{"compound": "Ta at the Ir/α-Al₂O₃ coincidence phase boundary, (111) plane of Ir against the Al-terminated (0001) plane of α-Al₂O₃", "system": "one solute atom per 0.77 nm², matched at 3:1 surface cells, rotated by 30°, Al2O3 strained by -1.1% and -1.1%", "method": "r²SCAN", "remark": "not checked against measurements; an idealized interface, with no sites tried inside the Al2O3; the cell's two interfaces act on each other across the thin layer", "free-surface segregation energy in iridium, solute on the Ir fracture surface, referenced to a bulk substitutional site (negative if bound) [eV]": -0.45}
{"compound": "Sn at the coherent interface of Ir(111) with Ru(0001)", "system": "one solute atom per 0.77 nm², matched at 1:1 surface cells, rotated by 0°, Ru strained by 0.5% and 0.5%", "method": "r²SCAN", "remark": "not checked against measurements; an idealized interface, with no sites tried inside the Ru; the conductor would break within itself first", "energy change on moving the solute from a substitutional site in bulk iridium to the ruthenium fracture surface (negative if bound) [eV]": -1.78}
{"compound": "Co segregated at the Σ9 (114)[11̄0] symmetric tilt grain boundary in fcc Ir", "system": "one solute atom per 1.25 nm²", "method": "r²SCAN", "remark": "not checked against measurements; the parted cell's thin grains changed as it relaxed", "surface binding energy of the solute relative to a substitutional site in bulk Ir, negative for binding, at the most stable site on either fracture surface [eV]": -0.59}